Calculated properties

* Zr3Tl [Pm-3n], Ga substituting for Tl, 1 in 8: GGA-PBE mean density of states in a window of roughly ±0.4 eV centred on E$_{F}$ 0.955 states/eV per atom
* Hf2ZrN2 [R-3m]: r²SCAN mean density of states in a window of roughly ±0.4 eV centred on E$_{F}$ 0.357 states/eV per atom
* HfTiS$_{2}$Se$_{2}$ [Pm]: PBE+D3(BJ) mean density of states in a window of roughly ±0.4 eV centred on E$_{F}$ 0.191 states/eV per atom
* NiIrGe [P4/nmm], Co dopant on a Ni site, Co doping level: 25%: r2SCAN+rVV10 (remark: doubtful: the average over energy may be far from the value at the Fermi level itself, and can even change the other way) mean density of states in a window of roughly ±0.4 eV centred on E$_{F}$ 0.613 states/eV per atom
* hP12-WB$_{2}$: MS2 mean density of states in a window of roughly ±0.4 eV centred on E$_{F}$ 0.280 states/eV per atom
* EuZn$_{2}$P$_{2}$ [P$\bar{3}$m1]: GGA-PBEsol (remark: doubtful) mean density of states in a window of roughly ±0.4 eV centred on E$_{F}$ 0.539 states/eV per atom, spin polarization around the Fermi energy 75.25 %
* Sn$_{2}$Si$_{3}$CGe$_{4}$ [Imm2]: r²SCAN mean density of states in a window of roughly ±0.4 eV centred on E$_{F}$ 0.113 states/eV per atom
* Ni4GeSi [Pmn21], neutral Ni vacancy (site 2 of 4), 24-atom cell: GGA-PBEsol (remark: doubtful: the average over energy may be far from the value at the Fermi level itself, and can even change the other way) mean density of states in a window of roughly ±0.4 eV centred on E$_{F}$ 0.440 states/eV per atom
* CoNi2Si6 [Immm], Fe substituting for Co, 1 in 4: GGA-PBEsol mean density of states in a window of roughly ±0.4 eV centred on E$_{F}$ 0.176 states/eV per atom
* Ag$_{3}$Ga [Pm$\bar{3}$m], Zn dopant on a Ga site, 1/8 substitution: r²SCAN (remark: doubtful) mean density of states in a window of roughly ±0.4 eV centred on E$_{F}$ 0.329 states/eV per atom
* Pd$_{3}$Au$_{2}$Ag [Amm2]: WC mean density of states in a window of roughly ±0.4 eV centred on E$_{F}$ 0.597 states/eV per atom
* skutterudite FeSb$_{3}$, neutral Fe on the Sb site, cell size N$_{atoms}$ = 32: r²SCAN mean density of states in a window of roughly ±0.4 eV centred on E$_{F}$ 0.550 states/eV per atom, spin polarization around the Fermi energy -54.06 %, total spin moment per cell 13.43 Bohr magnetons, maximum spin magnetic moment on a single atom 3.177 Bohr magnetons
* WSTe [P3m1], neutral Te vacancy (site 3 of 4), cell size N$_{atoms}$ = 36: PBE+D3(BJ) (remark: doubtful) mean density of states in a window of roughly ±0.4 eV centred on E$_{F}$ 0.108 states/eV per atom
* HfZr$_{4}$N$_{5}$ [R$\bar{3}$m]: GGA-PBEsol mean density of states in a window of roughly ±0.4 eV centred on E$_{F}$ 0.332 states/eV per atom
* TaMoS$_{2}$Se$_{2}$ [P3m1]: MS2 (remark: doubtful) mean density of states in a window of roughly ±0.4 eV centred on E$_{F}$ 0.348 states/eV per atom
* PbSnSSe [P3m1], Cl dopant on a Se site, 1/9 substitution: rev-vdW-DF2 (remark: doubtful) mean density of states in a window of roughly ±0.4 eV centred on E$_{F}$ 0.135 states/eV per atom